Calculated properties

## amorphous HfO2 between W(110) electrodes with 6.2 more O per nm², Hf atom (bonded to 6 O at 2.05 to 2.42 Å and 1 N at 2.10 Å; bonded to the added N; 3.0 Å into the amorphous HfO2 from the electrode's outer plane) at N on O's site (1.3 Å outside the electrode's outer plane) in a stack
PBEsol ΔSCF on r2SCAN geometries results
remark: atoms' shifts narrowly missed their lab check; one small model of the interface; the stack has a lower, rebuilt form; a final state screened by an electron from the metal, up to 1 eV under the poorly screened one; the oxide's binding energies are probably too high
Hf 4f binding energy relative to gas-phase HfF4 (solid referenced to the Fermi level, gas to the vacuum level): -9.09 eV